DFT-PBEsol predicts that NaSn2As2 (space group R-3m) (+1.5% uniaxial strain along [1-100]) has a strain averaged over the two transverse directions of -0.451 %.
optPBE-vdW predicts that Sn$_{4}$CdPbS$_{6}$ (space group P2/m) has a theoretical band-gap energy of 0.00 eV.
hybrid DFT (HSE06) predicts that Fe$_{2}$Sb$_{3}$ (space group R-3c) (+1.5% biaxial strain in the (0001) plane) has a density of states N(E) averaged over approximately E$_{F}$ ± 0.2 eV of 0.318 states/eV per atom, a spin polarization near the Fermi level of 9.85 % and a largest on-site spin moment of 3.086 μ_B.
hybrid DFT (HSE06) predicts that ScYSe$_{2}$O$_{6}$F$_{2}$ (space group Pm) has a theoretical direct band gap of 5.302 eV.